| crystal | space group | system | functional | remark | surface energy [J/m2] |
|---|---|---|---|---|---|
| Nowotny–Juza LiZnP | - | (110) face, 6.1 Å film | r²SCAN+D3(BJ) | - | 0.93 |
| SnGe2SeTe2 | P3m1 | (11-20) surface, 4.1 Å film | GGA-PBE | doubtful: it includes the strain energy of another functional's geometry | 0.14 |
| trigonal MgNi2O3 | No. 164 | (10-10) face, 5.1 Å film | GGA-PBEsol | doubtful | 1.73 |
| orthorhombic TaNi3 | No. 59 | (100) face, 8.5 Å film | GGA-PBE | - | 2.25 |
| orthorhombic ordered W0.5Mo0.5 | No. 65 | (010) face, 18.0 Å film | GGA-PBE | - | 2.99 |
| monoclinic PdP2 | No. 15 | (100) face, 11.8 Å film | PET-OMAD-S+D3(BJ) (machine-learned potential) | - | 1.41 |
| trigonal LiCuClBr | No. 156 | (11-20) face, 3.9 Å film | r²SCAN | - | 0.15 |
| orthorhombic Lu2Al2GeSi | No. 44 | (100) face, 7.9 Å film | MACE-MPA-0 (machine-learned potential) | - | 0.92 |